hafnon (hafnium silicate), defect pair of an Al substitutional on Si and H in an interstitial position, charge +1, spin 1/2, about C1 symmetry, nucleus: H with 1 O at 0.98 Å and 1 Hf at 2.51 Å, part of the defect, 2.52 Å from the atom with the most spin
functional: DD-PBE0 on HSE06 geometries
isotropic hyperfine constant a of the ¹H nucleus: 0.47 MHz
¹H dipolar hyperfine coupling T (A∥ = a_iso + 2T): 3.87 MHz
integrated spin magnetization in the atom's Voronoi volume: 0.000 electrons

ordered Hf0.5Zr0.5O2 [Pc], defect pair of a Ti substitutional on Hf and H in an interstitial position, polar orthorhombic phase, Hf and Zr in alternate (001) planes, charge -3, spin 1, about C1 symmetry, nucleus: H with 1 Hf at 1.97 Å, 1 Zr at 1.97 Å and 2 O at 2.15 to 2.17 Å, part of the defect, 2.64 Å from the atom with the most spin
functional: hybrid DFT (HSE06)
isotropic hyperfine constant a of the ¹H nucleus: -1.21 MHz
¹H dipolar hyperfine coupling T (A∥ = a_iso + 2T): 4.14 MHz
integrated spin magnetization in the atom's Voronoi volume: 0.019 electrons
net s-electron spin within the atom's projector augmented-wave sphere: -0.001 electrons

hexagonal lanthanum oxide, defect pair of a N substitutional on O and H in an interstitial position, charge +1, spin 1/2, on the O site with 6 La at a mean 2.73 Å, about C1 symmetry, nucleus: H with 1 N at 1.03 Å and 3 La at 2.47 to 2.52 Å, part of the defect, 1.03 Å from the atom with the most spin
functional: PBEsol on HSE06 geometries
remark: this charge is never the stable one; another electronic state than HSE06's
isotropic hyperfine constant a of the ¹H nucleus: -32.3 MHz
¹H dipolar hyperfine coupling T (A∥ = a_iso + 2T): 20.6 MHz
integrated spin magnetization in the atom's Voronoi volume: 0.047 electrons

C [Fd-3m], S on C's site next to interstitial H, charge 0, spin 1/2, about Cs symmetry, nucleus: H with 1 S at 1.28 Å, part of the defect, 1.28 Å from the atom with the most spin
functional: DD-PBE0 on HSE06 geometries
isotropic hyperfine constant a of the ¹H nucleus: -6.27 MHz
¹H dipolar hyperfine coupling T (A∥ = a_iso + 2T): 5.28 MHz
integrated spin magnetization in the atom's Voronoi volume: 0.017 electrons